{"compound": "CdMnTe2", "space_group": "No. 8", "system": "uniaxial strain ε = +2.4% along [010]", "method": "DFT-PBEsol", "cell length a [Å]": 7.605, "lattice parameter b [Å]": 4.626, "c-axis lattice parameter [Å]": 7.641, "mass density [g/cm³]": 5.502, "average nearest-neighbor distance ⟨dNN⟩ [Å]": 2.706, "distance from manganese to the closest atom in its first coordination shell [Å]": 2.676}
{"compound": "BiFe2SbO6", "space_group": "No. 8", "method": "DFT-PBE", "V/N [Å3/atom]": 14}
{"compound": "B2 RuAl", "space_group": "No. 221", "system": "ε_biax = -2.4% in the (001) plane", "method": "DFT-PBE", "remark": "without LO-TO splitting", "highest optical phonon frequency at Γ [cm⁻¹]": 328}
{"compound": "Rb3TaO8", "space_group": "No. 121", "system": "uniaxial strain ε = -1.2% along [100]", "method": "AM05", "calculated bandgap energy [eV]": 3.4}
{"compound": "Ca2Cl3Br", "space_group": "P-6m2", "method": "PET-OMAD-S+D3(BJ) (machine-learned potential)", "lowest zone-center optical phonon frequency (negative if imaginary) [cm⁻¹]": 28.90}
{"compound": "BaSrAu10", "space_group": "P6/mmm", "system": "+1.6% uniaxial strain along [0001]", "method": "DFT (LDA)", "remark": "doubtful: it includes the strain energy of another functional's geometry", "E_strain [meV per atom]": 4.668}
{"compound": "LiSbF6", "space_group": "No. 148", "method": "DFT-PBE", "CBM effective mass [mₑ]": 1.02}
{"compound": "HfGeO4", "space_group": "No. 59", "method": "AM05", "directionally averaged hole effective mass (harmonic mean) [mₑ]": 1.676}
{"compound": "CuIn2AsS2", "space_group": "I-4m2", "method": "DFT-PBEsol", "remark": "doubtful: differences from other cells or methods may come from unequal k-meshes, smearings or other settings", "lowest zone-center optical phonon frequency (negative if imaginary) [cm⁻¹]": 44.38}
{"compound": "In6P5As", "space_group": "No. 21", "system": "-2.4% (001) biaxial strain, out-of-plane dimension fixed", "method": "DFT-PBE", "lowest zone-center optical phonon frequency (negative if imaginary) [cm⁻¹]": 52.96}
{"compound": "Ru4CoPtNi2", "space_group": "P4/mmm", "method": "DFT-PBEsol", "formation enthalpy [eV atom⁻¹]": 0.1}
{"compound": "Ta2CrC2", "space_group": "No. 166", "system": "magnetic ordering: ferromagnetic", "method": "DFT-PBEsol", "net magnetization [μ_B/atom]": 0.3}